compound	system	method	remark	initial-state O 1s binding-energy shift (relative to its element's mean in the defect-free film) [eV]	initial-state O 1s binding-energy shift (relative to the same atom without the defect) [eV]
amorphous InGaZnO4 of low density (5.24 g/cm³)	O atom (bonded to 2 In and 2 Zn; 3.04 Å from the defect) at an O vacancy (charge 0; the missing O was bonded to 1 In, 1 Ga and 1 Zn; nearest metals In at 1.4 Å, Ga at 1.4 Å, Zn at 2.6 Å, Zn at 3.4 Å and Zn at 3.5 Å)	r2SCAN	not checked against measurements; a learned potential made the glass; with the core hole its sign may differ	0.21	-0.13